A (1-10) slab of Cl5La5O12SrW2 [P-1] was studied in r²SCAN+rVV10, where its surface energy per unit area equals 0.6 J/m2.

The (312) surface of Mg8Zn3GaSe12 [Cm] was studied in DFT-r2SCAN, where its surface energy per unit area equals 0.5 J/m2.

Within DFT-r2SCAN, the (20-1) surface of Li10Lu10O19 [C2] is found to have a surface energy per unit area of 1.0 J/m2.

Within DFT-r2SCAN, the (001) surface of Ca4Ti3O10 [Pmc21] is found to have a surface energy per unit area of 1.1 J/m2.

A (110) slab of BCaPd6Y [F-43m] was studied in DFT-r2SCAN, where its surface energy per unit area equals 1.6 J/m2.

A (100) slab of K2Mo2O7 [P-1] was studied in DFT-PBEsol, where its surface energy per unit area equals 0.3 J/m2.

A (121) slab of Ga2MgP4Si [I-4] was studied in DFT-r2SCAN, where its surface energy per unit area equals 0.9 J/m2.

Within r²SCAN+rVV10, the (001) surface of MnW4(NO)(N3)23 [P1] (remark: perhaps lowered by a distortion) is found to have a surface energy per unit area of 0.2 J/m2.

Within r²SCAN+rVV10, a (10-10) slab of As6Ca6Cu3Li2Ni [P-62m] (spin polarization neglected) is found to have a surface energy per unit area of 1.0 J/m2.

Within DFT-r2SCAN, the (001) surface of Ca4Ga2PaTaO12 [P-1] is found to have a surface energy per unit area of 1.0 J/m2.

The (10-17) surface of CaThSb2 [R-3m] was studied in DFT-r2SCAN, where its surface energy per unit area equals 0.7 J/m2.

Within DFT-r2SCAN, a (10-11) slab of BaIr2O6 [P-31m] is found to have a surface energy per unit area of 0.8 J/m2.